Simulation summary

[DFT (r2SCAN)] Cd5Hg2Te7 [R3m]: computed band gap = 0.4 eV
[DD-r²SCANH+SOC] carbon tet [I-42m]: computed band gap = 8.7 eV
[DFT-PBEsol] AuCaGa6 [P4/mmm], 10 GPa: computed band gap = 0.0 eV
[hybrid DFT (HSE06)] VCu3 [Pm-3m], on the lattice of VIr3: computed band gap = 0.0 eV
[WC] Pb5HgS3Te3 [P3m1]: computed band gap = 0.3 eV
[rVV10] C8H10INO [P-1]: computed band gap = 1.8 eV
[DFT (r2SCAN)] AuH6LiRb2 [I4/mmm], +1% uniaxial strain parallel to [100]: computed band gap = 2.8 eV
[DFT-PBEsol] N-diniobium pentoxide, (100) biaxial strain, ε = +1.5%: computed band gap = 1.5 eV; vs measured: unstrained Nb2O5 (amorphous): band gap 3.4 eV
[SCAN+rVV10] Cu2GeHgSeTe3 [Cm]: computed band gap = 0.0 eV
[hybrid DFT (HSE06)] Nb3Si [I-4]: computed band gap = 0.0 eV; vs measured: Nb3Si (phase not stated): band gap 0 eV (a metal, no gap)
[hybrid DFT (HSE06)] ε-bismuth sesquioxide [Pccn], +2% uniaxial deformation along [100], cell otherwise fixed: computed band gap = 3.2 eV; vs measured: unstrained Bi2O3 (α, monoclinic, P21/c): band gap 2.85 eV
[evGW0@PBEsol] MgZn5S6 [C222], -3% uniaxial strain along [001], other dimensions held: computed band gap = 3.8 eV
[DFT (LDA)] PtSe6SnTi [P3m1], -1% uniaxial strain parallel to [1-100]: computed band gap = 0.0 eV
[hybrid DFT (HSE06)] carbon diselenide [Pa-3]: computed band gap = 0.0 eV
[r²SCAN+D4] C10H4Br2N4S4 [P2_1/c], 2 GPa: computed band gap = 1.4 eV
[PBEsol+DMFT] BFePt2 [Pnma]: computed band gap = 0.0 eV
[PBE0-1/3] Ag3AuK4S8Zr2 [C2], -0.8% uniaxial strain parallel to [001]: computed band gap = 3.9 eV
[HSE06+D3(BJ)] AgH4C2N3Se2 [P2_1/c], at the lattice parameters of AgH4C2N3S2: computed band gap = 3.0 eV
[hybrid DFT (HSE06)] Pt2S8SnZr [C2/m]: computed band gap = 1.4 eV
[DFT-PBEsol] AgCoLa2 [R3m]: computed band gap = 0.0 eV
[hybrid DFT (HSE06)] Cl4Li2Mg [Cmmm]: computed band gap = 7.3 eV
[DFT-PBEsol] HfZrV2N4 [R3m]: computed band gap = 0.0 eV
[hybrid DFT (HSE06)] Cl2FSn [I4/mmm], 2 GPa: computed band gap = 1.9 eV
[hybrid DFT (HSE06)] Ba2F8Ge [C2/m]: computed band gap = 7.4 eV